| crystal | symmetry | system | functional | remark | result |
|---|---|---|---|---|---|
| β-KBH<sub>4</sub>(001) surface | - | 6.5 Å film | DFT-r2SCAN | - | calculated E<sub>g</sub> (direct) 6.515 eV |
| VHf2TaC4 | R-3m | Ti substituting for Hf, 1 in 8 | PET-MAD-S 1.6 (machine-learned potential) | - | substitution energy 0.11 eV |
| La2CoCuC | P4/mmm | Pt substituting for Cu, 1 in 6 | DFT-PBEsol | - | substitution energy -1.74 eV |
| CdPb<sub>4</sub>S<sub>3</sub>Se<sub>2</sub> | R3m | - | SevenNet-0 (machine-learned potential) | - | lowest optical phonon frequency at Γ (imaginary shown as negative) 27.17 cm-1 |
| Zn2YIn3Ge2N8 | C2 | - | TPSSh | doubtful: it includes the strain energy of another functional's geometry | enthalpy of mixing ΔH<sub>mix</sub> from the I-42m end members ZnY<sub>2</sub>GeN<sub>4</sub> and ZnIn<sub>2</sub>GeN<sub>4</sub> -7.367 meV per atom |
| ZnNi<sub>2</sub>Sc<sub>2</sub> | - | (010)-oriented slab, about 8 Å thick (on the ordered crystal's own axes), with Co for the outermost Ni | DFT-HSE06 | - | calculated bandgap 0.00 eV |
| Pd<sub>2</sub>Co<sub>3</sub>Fe | P-3m1 | - | EAM (force field) | - | single-crystal elastic constant C44 52.94 GPa; ν<sub>VRH</sub> 0.351; aggregate compressional wave velocity V<sub>P</sub> 5.057 km/s; v<sub>t</sub> (polycrystal) 2.425 km/s; Debye temperature Θ<sub>D</sub> from the average sound velocity 348.4 K |
| RaBr<sub>4</sub> | P-1 | - | DFT-PBEsol | - | hole eff. mass (directional harmonic avg.) 1.468 m0 |